Computed values

crystal, space group, system, theory, remark, result
HfGe2Si3N8, No. 166, "indium substitutional on silicon (In_Si), on 1 of 6 sublattice sites", HSE, doubtful: it includes the strain energy of another functional's geometry, substitution energy 5.88 eV
ordered Ba0.5Sr0.5As2F8, No. 12, -, r²SCAN0, -, theoretical electronic band gap 7.45 eV
HfTiMoNi, No. 99, "(110)-oriented surface, 9.0 Å thick layer", r²SCAN, -, work function φ 4.18 eV
Co2CuSn4, No. 166, -, r²SCAN+rVV10, -, formation enthalpy 0.04 eV/atom
BaSrSbI, No. 160, "(11-20)-oriented surface, 7.3 Å thick layer", GGA-PBEsol, -, surface energy 0.57 J/m^2
YBiO2I2, P4mm, "sheet, 2 layers", r²SCAN+D3(BJ), -, cleavage energy 0.29 J/m^2
Sr2VInAl2S8, P-42m, -, HISS, -, hole effective mass (harmonic mean over directions) 1.537 m0; arithmetic mean of the Voigt and Reuss shear moduli 19.91 GPa; Hill-averaged Young's modulus 50.79 GPa; maximum phonon frequency at Γ (simulation cell) 493.9 cm-1; maximum atom-resolved spin moment 1.855 μB; mixing enthalpy with respect to P4/nbm SrVAlS4 and P4/nbm SrInAlS4 2.689 meV atom⁻¹
Ti2CuH2, I4/mmm, -, r²SCAN, -, lattice parameter along the a axis 3.134 Å; unit-cell edge length c 10.16 Å
Ti5NbCo4, No. 123, "(110)-oriented surface, 6.3 Å thick layer", optB88-vdW, -, net magnetization 0.02 Bohr magnetons per atom
Nb3Ge2, No. 127, "(100)-oriented surface, 13.6 Å thick layer", mBEEF, doubtful: it includes the strain energy of another functional's geometry, surface energy 2.18 J/m^2
InRhBr6, No. 5, "nanosheet, layer count 1", vdW-DF-cx, -, cleavage energy 0.24 J/m^2
In4PbGe3Te4, No. 6, -, DFT-LDA, doubtful: it includes the strain energy of another functional's geometry, mixing enthalpy with respect to R-3m InGeTe and R-3m InPbTe -1.839 meV atom⁻¹